Calculated properties

crystal & case & theory & remark & activation barrier (from the adsorbed state) [eV] & transition-state energy (relative to the separated reactants) [eV] \\
\hline
amorphous SiO₂ with 4.1 OH/nm² & reaction OH* + tBuCOOH → O2CtBu* + H2O (tBuCOOH = pivalic acid), surface cell area 1.45 nm² & optB88-vdW//r2SCAN+rVV10 & r2SCAN+rVV10 missed its lab check on barriers; one patch of a glass that a learned potential made; the saddle covers only part of the step; the slab has a lower form & 1.25 & -0.22 \\
(110)-oriented silicon terminated with one hydrogen per topmost surface atom & reaction GeH4 → GeH3* + H* (opening one of the surface's Si-Si bonds), surface cell area 1.25 nm² & r2SCAN+rVV10 & this method missed its lab check on barriers & 2.51 & 2.36 \\